Relaxed structures from a DFT study of the reaction CoCl2* → CoCl* + Cl* on Co/Si-terminated CoSi(100) precovered with 8.5 Cl per nm²

They can include metastable forms and reference structures, such as a clean host or a free molecule. Learned potentials proposed many of the starting structures, and made any amorphous part.

A slab (Cl10Co48Si48), relaxed in rev-vdW-DF2 with the first 48 atoms held:
106
Lattice="12.4992 0 0 -3.1248 9.3744 0 0 0 22.5" pbc="T T F"
Co 0 2.219 6
Co 6.25 2.219 6
Co 3.125 5.344 6
Co 9.374 5.344 6
Co 0 8.469 6
Co 6.25 8.469 6
Si 0.983 0 6.055
Si 7.232 0 6.055
Si 4.107 3.125 6.055
Si 10.357 3.125 6.055
Si 0.983 6.25 6.055
Si 7.232 6.25 6.055
Si 4.687 0.58 6.874
Si 10.937 0.58 6.874
Co 2.468 1.562 6.929
Co 8.718 1.562 6.929
Si 1.562 3.704 6.874
Si 7.812 3.704 6.874
Co -0.657 4.687 6.929
Co 5.593 4.687 6.929
Si -1.562 6.829 6.874
Si 4.687 6.829 6.874
Co 2.468 7.812 6.929
Co 8.718 7.812 6.929
Co 4.687 2.468 8.21
Co 10.937 2.468 8.21
Co 1.562 5.593 8.21
Co 7.812 5.593 8.21
Co -1.562 8.718 8.21
Co 4.687 8.718 8.21
Si 0.58 1.562 8.264
Si 6.829 1.562 8.264
Si 3.704 4.687 8.264
Si 9.954 4.687 8.264
Si 0.58 7.812 8.264
Si 6.829 7.812 8.264
Co 5.344 0 9.139
Co 11.594 0 9.139
Si 3.125 0.983 9.084
Si 9.374 0.983 9.084
Co 2.219 3.125 9.139
Co 8.469 3.125 9.139
Si 0 4.107 9.084
Si 6.25 4.107 9.084
Co -0.906 6.25 9.139
Co 5.344 6.25 9.139
Si 3.125 7.232 9.084
Si 9.374 7.232 9.084
Co 0.007 2.22 10.404
Co 6.276 2.223 10.397
Co 3.145 5.342 10.405
Co 9.37 5.349 10.428
Co -0.004 8.458 10.434
Co 6.228 8.456 10.434
Si 4.112 3.119 10.464
Si 10.354 3.112 10.481
Si 0.982 6.233 10.483
Si 7.229 6.231 10.528
Si -2.14 9.37 10.512
Si 4.106 9.361 10.505
Si 4.654 0.536 11.309
Si 10.905 0.57 11.328
Co 2.503 1.519 11.325
Co 8.735 1.54 11.289
Si 1.574 3.669 11.302
Si 7.821 3.703 11.328
Co -0.628 4.638 11.306
Co 5.63 4.648 11.33
Si -1.535 6.792 11.319
Co 2.488 7.77 11.286
Co 8.736 7.787 11.336
Si 4.704 6.766 11.361
Co 4.77 2.464 12.518
Co 11.01 2.466 12.58
Co 1.588 5.579 12.583
Si 0.616 1.587 12.732
Si 6.883 1.566 12.693
Si 9.983 4.635 12.712
Si 3.732 4.656 12.724
Co 7.846 5.622 12.732
Si 6.811 7.904 12.689
Co 4.617 8.637 12.676
Co -1.542 8.658 12.653
Si 0.631 7.762 12.831
Co 2.292 3.046 13.386
Co 8.534 3.056 13.401
Co -0.881 6.084 13.409
Co 2.203 9.344 13.381
Co 8.48 9.293 13.437
Si 3.049 7.133 13.495
Si 9.437 7.183 13.522
Co 5.352 6.1 13.557
Si 6.325 3.853 13.674
Si 0.164 4.012 13.729
Si 3.505 1.221 13.978
Si 9.942 1.382 14.273
Cl 5.184 9.326 14.833
Cl -1.003 9.208 14.925
Cl 7.186 6.306 14.953
Cl -2.094 6.406 15.372
Cl 3.865 6.421 15.41
Cl 2.908 2.717 15.57
Cl 11.373 0.364 15.687
Cl 9.141 2.893 15.657
Cl 5.96 3.47 15.726
Cl -0.115 3.831 15.819
